DFT results

| compound | symmetry | functional | result |
|---|---|---|---|
| La8RhIr3Au4 | R-3m | r²SCAN | d_NN(La–Ir) 2.90 angstrom; d_NN(La–Rh) 2.91 angstrom; d_NN(La–Au) 3.17 angstrom |
| Ga₃AuAg₄Sr₂ | No. 115 | r²SCAN | d_NN(Ag–Ga) 2.57 angstrom; d_NN(Ag–Au) 2.74 angstrom; d_NN(Sr–Ag) 3.39 angstrom |